r²SCAN with semicore states gives an O atom (bonded to 4 Zn at 1.93 to 2.00 Å) in amorphous In-Zn oxide (In:Zn = 1:2) (defect-free, quenched sample 3) (remark: such values missed their lab check; a learned potential made the glass; the sign means little, as η is near 1) a nuclear quadrupole coupling constant C_Q of ¹⁷O of 1.99 MHz.

HSE06 on r²SCAN geometries gives an O atom (bonded to 1 In and 2 Ga; 3.63 Å from the defect) at an O vacancy (charge 0; the missing O was bonded to 1 In and 2 Ga; nearest metals Ga at 1.5 Å, In at 1.5 Å, Ga at 2.5 Å, Ga at 3.3 Å and In at 3.4 Å) in amorphous InGaO_x (In/Ga = 1/2) (remark: such values missed their lab check; a learned potential made the glass) a nuclear quadrupole coupling constant C_Q of ¹⁷O of 5.54 MHz.

r2SCAN predicts that an O atom (bonded to 3 In and 1 Zn; 2.17 Å from the defect) at an O vacancy holding two H (charge +2; as one H on metal and a hydroxyl; the missing O was bonded to 3 In; nearest metals In at 2.0 Å, In at 2.1 Å, In at 2.3 Å, Zn at 3.4 Å and In at 3.6 Å) in amorphous InZnO_x (In/Zn = 5/1) (remark: such values missed their lab check; a learned potential made the glass) has a nuclear quadrupole coupling constant C_Q of ¹⁷O of 2.09 MHz and a η (EFG) of 0.68.

r2SCAN predicts that an O atom (bonded to 1 In, 1 Ga and 2 Zn; 2.90 Å from the defect) at interstitial H (charge -1; as H on metal; nearest metals Zn at 1.6 Å, Zn at 1.7 Å, Ga at 2.5 Å, Zn at 2.5 Å and Ga at 3.0 Å) in amorphous phase of In-Ga-Zn-O with 2:1:3 cation stoichiometry (remark: such values missed their lab check; a learned potential made the glass; usually not the lowest form at this charge) has a nuclear quadrupole coupling constant C_Q of ¹⁷O of -2.81 MHz and a η (EFG) of 0.16.

r²SCAN with semicore states predicts that an O atom (bonded to 2 In and 2 Ga at 1.84 to 2.51 Å) in amorphous In-Ga-Zn oxide (In:Ga:Zn = 3:2:1) (defect-free, quenched sample 4) (remark: such values missed their lab check; a learned potential made the glass; the sign means little, as η is near 1) has a nuclear quadrupole coupling constant C_Q of ¹⁷O of -3.25 MHz.

r2SCAN predicts that an O atom (bonded to 1 Ga and 2 Zn; 3.36 Å from the defect) at an O vacancy holding one H (charge +1; as H on metal; the missing O was bonded to 3 Ga; nearest metals Ga at 1.8 Å, Ga at 1.9 Å, Ga at 2.5 Å, Zn at 3.4 Å and Zn at 3.6 Å) in amorphous GaZnO_x (Ga/Zn = 1/2) (remark: such values missed their lab check; a learned potential made the glass; includes a lasting rearrangement of the glass) has a nuclear quadrupole coupling constant C_Q of ¹⁷O of 4.95 MHz and a η (EFG) of 0.28.

HSE06 on r²SCAN geometries gives an O atom (bonded to 1 In and 3 Zn; 2.97 Å from the defect) at an O vacancy (charge 0; the missing O was bonded to 4 Zn; nearest metals Zn at 1.6 Å, Zn at 1.7 Å, Zn at 1.8 Å, Zn at 2.0 Å and Zn at 3.4 Å) in amorphous InZnO_x (In/Zn = 1/5) (remark: such values missed their lab check; a learned potential made the glass) a nuclear quadrupole coupling constant C_Q of ¹⁷O of 2.98 MHz.

r2SCAN gives an O atom (bonded to 1 Ga and 3 Zn; 3.01 Å from the defect) at an O vacancy (charge +2; the missing O was bonded to 2 Ga and 1 Zn; nearest metals Zn at 2.6 Å, Ga at 2.9 Å, Ga at 3.0 Å, Zn at 3.1 Å and Zn at 3.2 Å) in amorphous phase of In-Ga-Zn-O with 1:1:2 cation stoichiometry (remark: such values missed their lab check; a learned potential made the glass; includes a lasting rearrangement of the glass) a nuclear quadrupole coupling constant C_Q of ¹⁷O of -2.84 MHz and a η (EFG) of 0.51.